Calculated properties

gaseous TaEt2 by r2SCAN-D4//PBE0-D3(BJ) → energy of the quartet relative to the doublet 4.6 kJ/mol
gaseous ZrEt by PBE0-D3(BJ) (remark: a ground state's spin is unsure) → energy of the quartet relative to the doublet -11.0 kJ/mol
gaseous Ru(mmp)3, mmp: 1-methoxy-2-methyl-2-propoxo by r2SCAN-D4//PBE0-D3(BJ) → energy of the quartet relative to the doublet 30.1 kJ/mol
gaseous Co(MeCp)2 by ωB97M-V//PBE0-D3(BJ) (remark: a ground state's spin is unsure) → energy of the quartet relative to the doublet 18.7 kJ/mol
gaseous TaMe2 by PBE0-D3(BJ) (remark: a ground state's spin is unsure) → energy of the quartet relative to the doublet -2.3 kJ/mol
gaseous Ir(N(CH3)2)F5 by r2SCAN-D4//ωB97X-D3(BJ) (remark: spin-contaminated; strong spin-orbit coupling is left out) → energy of the quartet relative to the doublet 19.5 kJ/mol
gaseous Ta(OH)2 by ωB97M(2)//PBE0-D3(BJ) (remark: a ground state's spin is unsure) → energy of the quartet relative to the doublet 4.7 kJ/mol
gaseous Co(iPrCp)2 by ωB97M(2)//PBE0-D3(BJ) (remark: a ground state's spin is unsure) → energy of the quartet relative to the doublet 144.7 kJ/mol
gaseous IrBr4 by PBE0-D3(BJ) (remark: a ground state's spin is unsure) → energy of the quartet relative to the doublet -0.8 kJ/mol
gaseous Co(dmap)2, dmap: 1-dimethylamino-2-propoxo by ωB97M-V//PBE0-D3(BJ) → energy of the quartet relative to the doublet 21.3 kJ/mol
gaseous Ni(CH3N(CH3)CHCH(CH3)O)(dmap), dmap: 1-dimethylamino-2-propoxide by PBE0-D3(BJ)//ωB97X-V (remark: spin-contaminated) → energy of the quartet relative to the doublet 41.8 kJ/mol
gaseous Ni(CH3N(CH3)CH2C(CH3)O)(dmap), dmap: 1-dimethylamino-2-propoxide by ωB97M-V//ωB97X-D3(BJ) → energy of the quartet relative to the doublet 46.0 kJ/mol